orthorhombic B6NP5 (space group Pmm2)
functional: DD-RSH-CAM
theoretical band gap: 1.65 eV

cubic Pt3Rh (space group Pm-3m), (001) in-plane biaxial strain of +2.4%
functional: hybrid DFT (HSE06)
theoretical band gap: 0.00 eV

monoclinic AuPd3Ti4 (space group Pm), at the lattice parameters of Zr4Pd3Au
functional: hybrid DFT (HSE06)
theoretical band gap: 0.00 eV

AuSn2Sb3 (space group Cm)
functional: hybrid DFT (HSE06)
theoretical band gap: 0.00 eV

Ti2Se (space group P63/mmc)
functional: PBEsol+DMFT
theoretical band gap: 0.00 eV

orthorhombic Bi3Ga3InP (space group Pmm2)
functional: SCAN+rVV10
theoretical band gap: 0.00 eV

Sr2Ti2O5 (space group P4/mmm)
functional: HSE12s
theoretical band gap: 0.00 eV

rhombohedral CdLa3O4 (space group R-3m), constrained to the Cm3CdO4 lattice
functional: hybrid DFT (HSE06)
theoretical band gap: 0.00 eV

Hf2ZrPd4Ge2Si2 (space group Immm)
functional: BEEF-vdW
theoretical band gap: 0.00 eV

cubic GeRu3 (space group Fm-3m)
functional: HSE03
theoretical band gap: 0.00 eV

trigonal ordered MoS0.5Se1.5 (space group P3m1)
functional: DD-r2SCANH
theoretical band gap: 1.18 eV

Y4N2STe2 (space group C2/m), -0.8% uniaxial strain along [001]
functional: hybrid DFT (HSE06)
theoretical band gap: 1.55 eV